[HSE06 hybrid DFT] hafnia [Pca2_1], pair made of a Mg substitutional on Hf and a Ta substitutional on Hf, charge -2, spin 1/2, about C1 symmetry, nucleus: Ta with 7 O at 1.94 to 2.40 Å, part of the defect and with the most spin (remark: transition-metal guests' couplings missed their lab check; the electron may be partly the host's own; the orbital term is left out, and may be large; the isotropic part lacks core polarization; in a test radical the isotropic part was over 25% off the all-electron value): anisotropic hf constant b(¹⁸¹Ta) (defined by A∥ = a + 2b) = -72.0 MHz
[r2SCAN meta-GGA] TaAl3 [I4/mmm], D022 structure, in hydrostatic tension: deformation energy at mean linear strain εm = 12% = 637.4 meV per atom, deformation energy at mean linear strain εm = 14% = 818.3 meV per atom, deformation energy at mean linear strain εm = 16% = 1008.0 meV per atom, deformation energy at mean linear strain εm = 18% = 1203.5 meV per atom, deformation energy at mean linear strain εm = 20% = 1401.3 meV per atom
[r2SCAN meta-GGA] amorphous In-Zn oxide (In:Zn = 1:1), In atom (bonded to 5 O; 2.74 Å from the defect) at interstitial H (charge +1; as a hydroxyl; nearest metals In at 2.4 Å, Zn at 2.4 Å, In at 2.7 Å, Zn at 2.7 Å and In at 2.7 Å) (remark: such values missed their lab check, which had only other elements; a learned potential made the glass): nuclear quadrupole interaction constant C_Q(¹¹⁵In) = 201 MHz, EFG asymmetry parameter η = 0.51
[LAK on r2SCAN geometries] glassy Ga2O3, Ga atom (neighbours O at 1.90, 1.93, 2.04, 2.05, 2.10 and 2.12 Å; nearest metal Ga at 2.87 Å; 2.66 Å from the defect) at interstitial H (charge +1; as a hydroxyl; nearest metals Ga at 2.3 Å, Ga at 2.6 Å, Ga at 2.7 Å, Ga at 2.7 Å and Ga at 2.9 Å) (remark: such values missed their lab check; a learned potential made the glass): gallium-71 quadrupolar coupling C_Q = 9.3 MHz, EFG asymmetry parameter η = 0.73
[optB86b-vdW on r2SCAN geometries] iridium monosilicide [Pnma], vacancy-mediated Mn diffusion, at an Ir lattice site with a paired Ir vacancy, cell axes ordered b < a < c, rich limits bounded by the pure elements or by spontaneously forming vacancies, no competing compounds included (remark: the same calculation in r2SCAN missed its lab check; diffusion in real samples may be far faster): Ir-rich activation energy for diffusion via equilibrium vacancies = 4.23 eV, Si-rich activation energy for diffusion via equilibrium vacancies = 2.93 eV
[r2SCAN meta-GGA] La interstitial in a-W64B20N16, initially placed in the largest voids and relaxed, averaged over sites (remark: a learned potential made the glass): Bader partial charge of lanthanum at rest, not at the saddle point = 1.48 e, Bader volume of La at rest = 18.1 Å³, μ(La) at the equilibrium site = 0 μB, relaxed NN distance around La = 2.42 Å
[harmonic transition-state theory on r2SCAN+rVV10//rev-vdW-DF2] reaction CH3CH(CH3)OH* → CH3CH(CH3)O* + H* on Rh(111) precovered with 1.3 hfac per nm², 1.57 nm² cell, hfac: hexafluoroacetylacetonate (remark: the same calculation in rev-vdW-DF2 missed its lab check on clean surfaces' barriers; the barrier may be too high, as the path starts above the reactants' lowest state; the slab's lower magnetic state isn't used; may be too fast, as any rise to the separated fragments isn't counted): log10 of the forward rate coefficient in s⁻¹ at 200 °C = 3.0, log10 of the forward rate coefficient in s⁻¹ at 300 °C = 4.9, log10 of the forward rate coefficient in s⁻¹ at 400 °C = 6.2
[r2SCAN on PBEsol geometries] NiSi [Pnma], randomly placed W atoms on Ni sites, 12.0 per 100 lattice sites, or 24% of the Ni sites (remark: a cell changed shape, which a film might not allow): approx. Ni share of PDOS(EF) = 56 %, approx. Si share of PDOS(EF) = 14 %, approx. W share of PDOS(EF) = 31 %
[r2SCAN ΔSCF on r2SCAN+rVV10 geometries] bare (0001)-oriented ruthenium surface, N atom (bonded to C and Mo, and to 2 Ru of the surface) of intact adsorbed Mo(NtBu)2(NMe2)2, adsorption density 0.63 nm⁻² (remark: its lab check passed, but had no case like this; partly dissociated, with a bond stretched by over 18%): BE(N 1s) relative to the Fermi edge with single-line experimental calibration = 397.05 eV
[r2SCAN+rVV10] wurtzite-phase Ga0.67Sc0.33N(0001) layer between two iridium (111) contacts held at the same potential, monodomain layer 8 cation planes thick, lower-fraction cation ordered into zigzag chains, abrupt junctions, fcc Ir strained to be commensurate with the layer, plane index rising toward the interface P points to (remark: not checked against measurements): out-of-plane polar cation–anion displacement in cation layer 1 = 0.58 Å, out-of-plane polar cation–anion displacement in cation layer 2 = 0.59 Å, out-of-plane polar cation–anion displacement in cation layer 3 = 0.59 Å, out-of-plane polar cation–anion displacement in cation layer 4 = 0.59 Å, out-of-plane polar cation–anion displacement in cation layer 5 = 0.59 Å, out-of-plane polar cation–anion displacement in cation layer 6 = 0.59 Å
[PBEsol on HSE06 geometries] wurtzite aluminum nitride, pair made of a B substitutional on Al and a vacant N site, charge +2, spin 1/2, about Cs symmetry, nucleus: N with 4 Al at 1.83 to 1.93 Å, 3.12 Å from the atom with the most spin, mean of 2 alike: isotropic hyperfine parameter A_iso of ¹⁴N = 4.51 MHz, dipolar hyperfine coupling T of ¹⁴N (A∥ = A_iso + 2T) = 1.34 MHz, quadrupolar coupling constant CQ for nitrogen-14 = 0.39 MHz, Voronoi spin population of the atom = 0.027 electrons
[optB88-vdW//rev-vdW-DF2] Al(C2H5)3 adsorbed on Al-terminated θ-CuAl2(001) precovered with 2.2 Me-amd per nm², 1.83 nm² cell, Me-amd: N,N'-dimethylacetamidinate (remark: the same calculation in rev-vdW-DF2 missed its lab check on clean surfaces; the surface itself rearranges; the layer has a lower arrangement that the search missed; the clean surface's cell may differ in width): change in E_ads with respect to the pristine surface (positive = less strongly bound) = -0.24 eV
[r2SCAN ΔSCF on r2SCAN+rVV10 geometries] fluorinated bixbyite-type In2O3(111) with 3.4 F atoms/nm² in bridge sites, C atom (in C5H7O2; bonded to O and 2 C; one of 2 alike) of reacted acetylacetone (enol) (split into C5H7O2 (on In) and H (on O)), adsorption density 0.56 nm⁻² (remark: its lab check passed, but had no case like this; other products may be lower): binding energy Eb of the carbon 1s level with respect to the vacuum level of the surface without adsorbates (calibrated to one measured line) = 292.31 eV
[TASK] Si_i near the SiO2/Si3N4 interface, in a-Si3N4, 6.6 Å from interface 2, bonded to 4 N when q = +4 and to 1 H + 2 N + 1 Si when q = -2 (remark: one site in one model; includes a wider rearrangement of the stack; the defect moves or rebonds away from this site; not converged with the cell's size; its depth differs with its charge; the same calculation in HSE06 missed its lab check): (0/-2) charge transition level above the VBM of amorphous Si3N4 = 2.64 eV
[LAK on r2SCAN geometries] indium zinc oxide (amorphous, 5 In per 1 Zn), In atom (neighbours O at 2.13, 2.16, 2.21, 2.22, 2.25 and 2.29 Å; nearest metal Zn at 3.09 Å; 4.9 Å from the defect) at an O vacancy with one H 2.3 Å away (charge 0; as H on metal; the missing O was bonded to 3 In; the metals nearest to the vacant site are In at 1.9 Å, In at 2.1 Å, In at 2.2 Å, In at 2.9 Å and In at 3.3 Å) (remark: a learned potential made the glass; it may ionize in a larger cell; this form is never the stable one in HSE06): local s spin magnetization inside the PAW sphere = 0.003 electrons, l = 1 projected spin population in the atom's PAW augmentation sphere = 0.002 electrons, nd↑ − nd↓ in the atom's PAW sphere = 0.001 electrons
[transition-state theory with Eckart tunneling on r2SCAN-D4//ωB97X-D3(BJ)] the gas-phase oxidative addition Mo(CO)5 + HBr → MoHBr(CO)5 (remark: the same calculation in ωB97M-V missed its lab check on rates; part of the path wasn't followed, so the barrier may be higher; overstated, as the saddle lies below the reactants; may be far slower at low pressure): log₁₀ of the rate coefficient in cm³ molecule⁻¹ s⁻¹ at 100 °C in the high-pressure limit = -9.6, log₁₀ of the rate coefficient in cm³ molecule⁻¹ s⁻¹ at 200 °C in the high-pressure limit = -9.6, log₁₀ of the rate coefficient in cm³ molecule⁻¹ s⁻¹ at 300 °C in the high-pressure limit = -9.8, log₁₀ of the rate coefficient in cm³ molecule⁻¹ s⁻¹ at 400 °C in the high-pressure limit = -10.1
[r2SCAN meta-GGA] iridium [Fm-3m], (100) cleavage through a layer of interstitial H, Γ_H = 27.08 nm⁻² (2 per primitive 2D cell), cell charge q = 0, cleaved between atomic planes spaced by 1.92 Å (remark: the guests by themselves already part the crystal): rigid-body separation energy E_sep at a crack opening of 2.2 Å = 0.102 J/m2, rigid separation energy in the large-separation limit = 0.108 J/m2
[HSE06-D3(BJ)//r2SCAN+rVV10] amorphous SiO2 with an OH coverage of 4.1 nm⁻², etch step (*O)3SiF + HF(g) + HF(g) → (*O)2SiF2 + *OH + HF(g) (HF breaking the Si-O back bond, with a second HF as the proton's relay), initial bond lengths at one Si site: Si–F 1.59 Å, Si–O 1.60, 1.62, 1.63 Å, cell area 1.45 nm² (remark: not checked against measurements; a better way to the gas may need less; one patch of a glass that a learned potential made; one site of one small amorphous model; the reference surface relaxed to a lower form; the surface is metastable, as it has a lower form): E_des of the gaseous product = 0.42 eV
[r2SCAN+rVV10 on rescaled r2SCAN geometries] Ti2AlC [P63/mmc], P trapped at a vacancy of Al, P next to 6 Ti and 6 Al, including the vacancy's formation, P taken from PH3 with release of H2, removed Al referred to the pure element (remark: not checked against measurements): solution energy E_sol excluding zero-point energy = -0.95 eV, heat of solution with the ZPE correction calculated in r2SCAN = -1.16 eV
[r2SCAN on HSE06 geometries] α-aluminum oxide [R-3c], pair made of a C substitutional on O and a C substitutional on O, charge +1, spin 1/2, about C1 symmetry, nucleus: C with 1 C at 1.32 Å and 3 Al at 2.04 to 2.10 Å, part of the defect, 1.32 Å from the atom with the most spin (remark: in a test radical the isotropic part was over 25% off the all-electron value): isotropic ¹³C hyperfine coupling constant = 6.40 MHz, axial component b of the carbon-13 hyperfine tensor (A∥ = a + 2b) = 31.1 MHz
[DD-PBE0 on HSE06 geometries] C [Fd-3m], Zn on C's site, charge -1, spin 1/2, about C3v symmetry, nucleus: C with 4 C at 1.51 to 1.56 Å, 4.15 Å from the atom with the most spin, mean of 3 alike: isotropic ¹³C hyperfine coupling constant = 3.86 MHz, axial component b of the carbon-13 hyperfine tensor (A∥ = a + 2b) = 1.92 MHz, Voronoi spin population of the atom = 0.014 electrons
[HSE06 hybrid DFT] diamond cubic Si [Fd-3m], S on Si's site, charge +1, spin 1/2, about Td symmetry, nucleus: Si with 4 Si at 2.36 to 2.37 Å, 5.87 Å from the atom with the most spin, mean of 12 alike (remark: the isotropic part lacks core polarization): isotropic ²⁹Si hyperfine parameter A_iso = -12.4 MHz, axial component b of the ²⁹Si hyperfine tensor (A∥ = a + 2b) = -0.40 MHz
[r2SCAN-D4/SMD//B3LYP-D4] the aqueous oxidation of the Si-Si bond of SiHF-Si on an edge of a ten-atom cage cut from silicon and capped with H, as on a (100) face (a cluster model of silicon) by H2O2 with HF, 3 further explicit waters, etchant at 1 mol/L, its parts already together, multistep oxidation (remark: this method missed its lab check; the change with temperature is unreliable): log10 of the Eyring rate constant per bond (s⁻¹) at 80 °C and 1 M preassociated etchant = 4.7
[TASK on r2SCAN+rVV10 geometries] V-doped 2H-WS2 (P63/mmc) with 3.12% of W sites substituted (5.7×10²⁰ cm⁻³), bulk layered structure, periodically repeated neutral impurities, r2SCAN+rVV10 lattice of the pure host, spin-orbit coupling not included (remark: the same calculation in HSE06 missed its lab check): computed shift in bandgap energy from the undoped to the doped crystal (host-like band edges) = -0.054 eV